DFT results

Formula, Space group, System, Functional, Remark, Result, experimental value
Cu2B2O5 (10-2) surface, No. 2, -, r2SCAN, -, specific surface energy 0.19 J/m², -
CaPtSiO5, No. 19, -, HSE06, -, calculated band gap Eg 2.77 eV, -
Sc3Ti2Pt3, No. 193, -, r2SCAN, -, ρ_calc 9.27 g cm⁻³; decomposition energy (negative if stable) 21 meV atom⁻¹; atomisation energy per atom 5.85 eV atom⁻¹; DOS at EF 0.90 per eV per atom, -
Ba12Ga3O4 (301) surface, No. 204, -, r2SCAN+rVV10, -, specific surface energy 0.56 J/m², -
zinc-blende GaP, F-43m, -, HSE06, -, calculated min. direct gap 2.79 eV; calculated band-gap energy (incl. SOC) 2.23 eV, "smallest direct gap 2.78 eV (zincblende, 300 K), band gap 2.24 eV (p-type)"
MgHf2N2Se2, No. 166, -, HSE06, -, calculated band gap Eg 2.11 eV, -
half-Heusler ZrNiSn (210) surface, No. 216, NM calculation, r2SCAN, -, specific surface energy 2.12 J/m², -
Tl3InZr2O10, P21/m, -, r2SCAN, -, bulk modulus B0 138 GPa, -
CdSc2Ga4TiO12, No. 2, -, r2SCAN, -, magnetic moment 0.00 μB per atom, -
Y4Sb3O (31-1) surface, No. 12, -, r2SCAN, -, electron work function 3.51 eV, -
BaSn2Bi (11-20) surface, No. 166, -, r2SCAN+rVV10, -, electron work function 3.56 eV, -
Ni3CoO6, No. 7, -, r2SCAN, -, shear modulus μ 122 GPa; Young modulus 313 GPa, -
RbScAl4CSe6, No. 216, -, r2SCAN+rVV10, -, shear modulus μ 37 GPa; Young modulus 96 GPa, -
Cs7Pt4AuBr8Cl16, No. 35, -, HSEsol, -, volume per atom 31.7 Å3/atom, -
CsTh2As2P, No. 164, -, r2SCAN+rVV10, -, bulk modulus B0 52 GPa, -
LiZn3InS5 (423) surface, No. 1, -, r2SCAN+rVV10, -, specific surface energy 0.70 J/m², -
TlPbHgIn5(OH)16F8, P-1, -, HSE06+D3, -, calculated band-gap energy (incl. SOC) 2.69 eV; ρ_calc 5.24 g cm⁻³; decomposition energy (negative if stable) 39 meV atom⁻¹, -
Zn4Ti3Ge3O16 (10-11) surface, No. 155, -, r2SCAN, may be polar, specific surface energy 1.73 J/m², -
chalcopyrite InAlAs2, -, -, r2SCAN, -, ρ_calc 4.76 g cm⁻³; decomposition energy (negative if stable) 2 meV atom⁻¹; atomisation energy per atom 3.44 eV atom⁻¹, -
TlAgV2O4(PO4)2, No. 2, -, HSE06, -, volume per atom 14.8 Å3/atom, -
Cu2AlSi4O11(OH), No. 1, -, r2SCAN+U+rVV10, -, formation enthalpy -2.50 eV atom⁻¹, -
Dy15AsO24, No. 146, -, r2SCAN, 4f moments left out, magnetic moment 0.00 μB per atom, -
Al5As3S3 (101) surface, No. 4, -, r2SCAN+rVV10, -, specific surface energy 0.76 J/m², -
Co3Ir4Al, No. 123, -, r2SCAN, -, formation enthalpy -0.16 eV atom⁻¹, -